| compound | symmetry | case | method | remark | result |
|---|---|---|---|---|---|
| amorphous In-Ga-Zn-O (In:Ga:Zn = 4:2:3) | - | O atom (bonded to 1 In and 2 Zn; to 1 In and 3 Zn without the defect; 2.95 Å from the defect) at an O vacancy (charge 0; the missing O was bonded to 3 In and 1 Zn; nearest metals In at 1.9 Å, In at 2.2 Å, Zn at 2.3 Å, In at 2.3 Å and Zn at 3.2 Å) | r2SCAN | such values missed their lab check; a learned potential made the glass; it may ionize in a larger cell | ¹⁷O quadrupole coupling constant (C_Q) 4.21 MHz; quadrupolar asymmetry 0.68 |
| orthorhombic antipolar ZrO2 (space group No. 61, Pbca) containing uncompensated oxygen vacancies on 1.56% of the O sublattice | - | Zr32O63 supercell, zero stress | r²SCAN+rVV10 | - | mean q_B(Zr) 2.65 e; mean q_B(O) -1.35 e |
| 4H-SiC | P63mc | interstitial Ni, 4H polytype, neutral, averaged over directions | HSE06 (partly with r²SCAN force constants) + T-matrix and Boltzmann transport | the same calculation in r2SCAN missed its lab check; from a small supercell, whose images affect the defect strongly | lattice contribution to the thermal conductivity at room temperature with 1 × 10¹⁷ defects per cm³ 468 W/mK; κ_ph (T = 300 K, n_def = 1 × 10¹⁸ cm⁻³) 443 W/mK; lattice heat conductivity for 1 × 10¹⁹ defects per cubic centimeter at room temperature 356 W/mK; κ_L at room temperature with 1 × 10²⁰ defects/cm³ 206 W/mK |
| rock-salt titanium carbide | Fm-3m | titanium vacancy (VTi) | RPBE | not checked against measurements | V_rel -0.5 Å³; dE_f/dε for biaxial strain in the (001) plane, tension positive 10 meV/%; dE_f/dε (uniaxial stress ∥ [100], tensile ε > 0) 4 meV/% |